1. Mo3Si in Pm-3n, no. 223, P at a vacancy trap on the Si sublattice, P adjacent to 12 Mo: RPBE on rescaled r2SCAN geometries (remark: not checked against measurements) binding energy of interstitial P to the vacancy (positive if they attract, without zero-point energy) 7.89 eV, binding energy of interstitial P to the vacancy (positive if they attract, with zero-point energy from r2SCAN) 7.92 eV